DFT results

With r2SCAN meta-GGA, we obtain for NbMo$_2$Te$_5$I (Pmmn, orthorhombic) a ΔH$_f$ of -0.38 eV/atom.
Calculations on BiInS$_3$ (P2$_1$/m, monoclinic) with r2SCAN+rVV10 yield a ΔH$_f$ of -0.59 eV/atom.
Calculations on Lu$_3$ScAl$_8$ (R3m, rhombohedral) with r2SCAN meta-GGA yield a ΔH$_f$ of -0.54 eV/atom.
With PBE0, we obtain for Y$_7$AlGeSi$_7$O$_{28}$ (P1, triclinic) a ΔH$_f$ of -3.22 eV/atom.
Calculations on Co3RuPd2 (P4/mmm) with r2SCAN meta-GGA yield a ΔH$_f$ of 0.13 eV/atom.
Calculations on Th$_3$Be$_2$GaSi$_4$ (P-3m1, trigonal) with r2SCAN meta-GGA yield a ΔH$_f$ of -0.55 eV/atom.
Calculations on PdPtIn$_2$ (Fm-3m, cubic) with r2SCAN+rVV10 yield a ΔH$_f$ of -0.56 eV/atom.
In experiments on SmBr3 (Cmcm), the formation enthalpy is -857.3 kJ/mol (298 K). Calculations on SmBr3 (Cmcm) with r2SCAN+rVV10 yield a ΔH$_f$ of -2.17 eV/atom.
In the lab, MgV2O6 (C2/m) shows a formation enthalpy of -526.19 kcal/mol (298 K). Calculations on MgV$_2$O$_6$ (magnesium metavanadate) (Pbca, orthorhombic) with r2SCAN+U yield a ΔH$_f$ of -2.54 eV/atom.
Calculations on Be$_2$GaSi$_2$N$_5$ (Cc, monoclinic) with LAK yield a ΔH$_f$ of -1.13 eV/atom.
With r2SCAN meta-GGA, we obtain for HfNi$_{12}$Zn$_3$ (Im-3m, cubic) a ΔH$_f$ of -0.20 eV/atom.
With r2SCAN meta-GGA, we obtain for Ir5Cd2GaB2 (P4/mbm) a ΔH$_f$ of -0.25 eV/atom.
Calculations on LaTh2Ru3 (P2/c) with r2SCAN meta-GGA yield a ΔH$_f$ of -0.39 eV/atom.
Calculations on KTiON (I212121) with r2SCAN meta-GGA yield a ΔH$_f$ of -2.00 eV/atom.
With r2SCAN+rVV10, we obtain for InAlN2 (Pna21) a ΔH$_f$ of -0.91 eV/atom.
With r2SCAN meta-GGA, we obtain for Na$_3$ScV$_2$O$_8$ (Pnnm, orthorhombic) a ΔH$_f$ of -2.72 eV/atom.
With r2SCAN meta-GGA, we obtain for Ag$_{16}$MnAl$_7$SiB$_7$O$_{32}$ (P1, triclinic) a ΔH$_f$ of -1.83 eV/atom.
Calculations on La$_5$Ni$_3$Ga$_2$Si$_3$BrF (R3m, rhombohedral) with r2SCAN+rVV10 yield a ΔH$_f$ of -1.21 eV/atom.
With r2SCAN meta-GGA, we obtain for Ti2SnB3 (P-3m1) a ΔH$_f$ of -0.83 eV/atom.
With r2SCAN meta-GGA, we obtain for Mn$_4$Fe$_6$Hg$_3$ (P-4m2, tetragonal) a ΔH$_f$ of 0.07 eV/atom.
With r2SCAN meta-GGA, we obtain for Ca2Lu6Hf2Te15 (P-1) a ΔH$_f$ of -1.43 eV/atom.
Calculations on ThZrSb (P4/nmm) with r2SCAN meta-GGA yield a ΔH$_f$ of -0.79 eV/atom.
Calculations on NiCu$_2$Sn$_3$ (P6$_3$/mmc, hexagonal) with DFT-LDA yield a ΔH$_f$ of -0.15 eV/atom.
With r2SCAN+rVV10, we obtain for HgCd$_2$F$_6$ (P-3m1, trigonal) a ΔH$_f$ of -2.23 eV/atom.
With r2SCAN meta-GGA, we obtain for Rb$_2$MgAlGe$_2$ (P-4m2, tetragonal) a ΔH$_f$ of -0.21 eV/atom.
With r2SCAN meta-GGA, we obtain for MgMn$_6$Si$_6$ (P6/mmm, hexagonal) a ΔH$_f$ of -0.25 eV/atom.
Calculations on HgTiTeO$_6$ (R3, rhombohedral) with r2SCAN meta-GGA yield a ΔH$_f$ of -1.58 eV/atom.
Calculations on IrBH (Pmmm, orthorhombic) with r2SCAN meta-GGA yield a ΔH$_f$ of 0.10 eV/atom.
With r2SCAN+U, we obtain for Mg$_{24}$CrV$_5$O$_{30}$ (C2/m, monoclinic) a ΔH$_f$ of -2.83 eV/atom.
Calculations on Hf3Pd2Te (I4/mmm) with r2SCAN meta-GGA yield a ΔH$_f$ of -0.54 eV/atom.
Calculations on Ca$_2$Fe$_9$Al$_8$ (R-3m, rhombohedral) with r2SCAN meta-GGA yield a ΔH$_f$ of -0.19 eV/atom.
With r2SCAN+rVV10, we obtain for Ga3Al5Sb8 (P-4) a ΔH$_f$ of -0.22 eV/atom.